Calculated properties

Task: estimate the LDA result for AlB2-type VB2.
Answer: elastic constant C13 144.8 GPa, elastic constant C33 537.6 GPa, elastic constant C44 256.1 GPa, Poisson's ratio (Hill average) 0.169, longitudinal speed of sound in a polycrystal 11.20 km/s and transverse speed of sound in a polycrystal 7.064 km/s